crystal & symmetry & system & method & result \\
\hline
orthorhombic Ni$_{5}$Sn & Cmmm & - & PBEsol+DMFT & max. long-lived d moment (PM state) 0.200 μB; largest equal-time local magnetic moment of any d shell 1.015 μB; quasiparticle mass enhancement factor m*/m$_{b}$ 1.844 \\
VN & P-62m & - & PBEsol+DMFT & max. long-lived d moment (PM state) 0.096 μB; largest equal-time local magnetic moment of any d shell 1.691 μB; quasiparticle mass enhancement factor m*/m$_{b}$ 1.249 \\
trigonal SrRu$_{2}$O$_{6}$ & P$\bar{3}$1m & (10$\bar{1}$0)-plane biaxial strain: +0.8% & PBEsol+DMFT & max. long-lived d moment (PM state) 0.813 μB; largest equal-time local magnetic moment of any d shell 1.862 μB; quasiparticle mass enhancement factor m*/m$_{b}$ 1.966 \\
monoclinic NbP$_{2}$ (niobium diphosphide) & C2/m & +3.6% [010] uniaxial strain & PBEsol+DMFT & max. long-lived d moment (PM state) 0.047 μB; largest equal-time local magnetic moment of any d shell 1.697 μB; quasiparticle mass enhancement factor m*/m$_{b}$ 1.033 \\
tetragonal CoNiMn$_{2}$ & P4/mmm & - & PBEsol+DMFT & max. long-lived d moment (PM state) 3.471 μB; largest equal-time local magnetic moment of any d shell 3.641 μB \\
cubic Mn$_{6}$InGaC$_{2}$ & Fm$\bar{3}$m & -2% [001] uniaxial strain & PBEsol+DMFT & max. long-lived d moment (PM state) 2.605 μB; largest equal-time local magnetic moment of any d shell 3.039 μB \\
rhombohedral Ni$_{2}$Ru$_{3}$ & R$\bar{3}$m & - & PBEsol+DMFT & max. long-lived d moment (PM state) 0.215 μB; largest equal-time local magnetic moment of any d shell 1.588 μB; quasiparticle mass enhancement factor m*/m$_{b}$ 1.423 \\
hexagonal Ti$_{3}$Ni$_{2}$Ag$_{3}$ & P$\bar{6}$2m & - & PBEsol+DMFT & max. long-lived d moment (PM state) 0.245 μB; largest equal-time local magnetic moment of any d shell 1.670 μB; quasiparticle mass enhancement factor m*/m$_{b}$ 1.276 \\